Calculated properties

Within WC, Ca3InO (Pm-3m) is found to have a D(E) averaged from about 0.2 eV below to about 0.2 eV above EF of 0.723 states/eV per atom.
Within DFT-LDA, zinc silicide (Zn3Si) (No. 65) (constrained to the Cu3Si lattice) is found to have a D(E) averaged from about 0.2 eV below to about 0.2 eV above EF of 0.259 states/eV per atom.
Heusler LuAu2In was studied in r2SCAN+SOC, where its D(E) averaged from about 0.2 eV below to about 0.2 eV above EF equals 0.370 states/eV per atom and its average Fermi velocity equals 9.121 10⁵ m/s.
Within r²SCAN, WRu2Cu (Cmcm) is found to have a D(E) averaged from about 0.2 eV below to about 0.2 eV above EF of 0.702 states/eV per atom.
YNi2GeSb (I4mm) was studied in WC, where its D(E) averaged from about 0.2 eV below to about 0.2 eV above EF equals 0.476 states/eV per atom.
Mn (R-3m) (-1% biaxial strain in the (0001) plane) was studied in DFT-LDA, where its D(E) averaged from about 0.2 eV below to about 0.2 eV above EF equals 1.341 states/eV per atom, its average Fermi velocity equals 3.160 10⁵ m/s, its energy relative to the unstrained structure equals 4.159 meV per atom and its mean in-plane stress (negative in compression) equals -6.694 GPa.
CdSnAsSb (No. 160) (uniaxially strained by +4.5% along [0001]) was studied in rSCAN, where its D(E) averaged from about 0.2 eV below to about 0.2 eV above EF equals 0.054 states/eV per atom, its energy relative to the unstrained structure equals 11.85 meV per atom and its tension-positive uniaxial stress equals 2.573 GPa.
HfTiBS (No. 164) was studied in HSE, where its D(E) averaged from about 0.2 eV below to about 0.2 eV above EF equals 0.361 states/eV per atom.
Nb2Ti3Ir (R-3m) was studied in LDA (VWN), where its D(E) averaged from about 0.2 eV below to about 0.2 eV above EF equals 1.005 states/eV per atom.
Within DFT-LDA, titanium arsenide (TiAs) (No. 194) is found to have a D(E) averaged from about 0.2 eV below to about 0.2 eV above EF of 0.412 states/eV per atom.
Within HISS, intermetallic NbRu3 (No. 25) (constrained to the MoRu3 lattice) is found to have a D(E) averaged from about 0.2 eV below to about 0.2 eV above EF of 0.814 states/eV per atom and an average Fermi velocity of 4.627 10⁵ m/s.
Within HSE, indium bismuth telluride (In2BiTe) (No. 166) is found to have a D(E) averaged from about 0.2 eV below to about 0.2 eV above EF of 0.309 states/eV per atom, an average Fermi velocity of 10.98 10⁵ m/s, an isotropic shear modulus μ (Hill approximation) of 18.57 GPa, a Young's modulus (Voigt–Reuss–Hill average) of 49.33 GPa, a C11 of 71.43 GPa and a C12 of 32.90 GPa.